- Rh (space group Fm3̄m), (111) cleavage with Os replacing Rh atoms at the fracture plane, Γ_Os = 4.0 nm⁻² (1 per 4 primitive 2D cells), cell charge q = 0, cleaved between atomic planes spaced by 2.19 Å: RPBE on rescaled r2SCAN geometries (remark: the same calculation in r2SCAN missed its lab check; may be of another magnetic state) change in the relaxed work of separation per Os atom (its segregation energy from the crystal to the new surface, negative if it embrittles) 0.40 eV, relative change in the relaxed work of separation (from the pure crystal's) 6.8 %
- ligand-exchange pathway from WH₂(O)F₂ + AlH₃ to WH₃(O)F + AlH₂F in the gas phase: ωB97X-D3(BJ) W-H distance (new bond in the first product) 1.69 Å, W-H Mayer bond order (new bond in the first product) 0.96, Hirshfeld charge on the W in the first product 0.67 e, Al-F distance (new bond in the second product) 1.66 Å, Al-F Mayer bond order (new bond in the second product) 1.08, Hirshfeld charge on the Al in the second product 0.61 e
- SiGe (space group F-43m) doped with 3.7×10²⁰ cm⁻³ V occupying 1.56% of the Ge sublattice, ordered alloy, neutral dopants in a periodic supercell, undoped r2SCAN lattice parameters, without SOC: TASK on r2SCAN geometries (remark: not checked against measurements) number of free holes per dopant 1
- A-type La₂O₃, (Al_La + Al_La) complex, charge +1, spin 1/2, about C1 symmetry, nucleus: Al with 4 O at 1.77 to 1.86 Å and 1 Al at 2.65 Å, part of the defect, 5.96 Å from the atom with the most spin: r2SCAN on HSE06 geometries (remark: the isotropic part lacks core polarization) isotropic ²⁷Al hyperfine coupling a -0.10 MHz, axial ²⁷Al hyperfine coupling b (A∥ = a + 2b) 0.09 MHz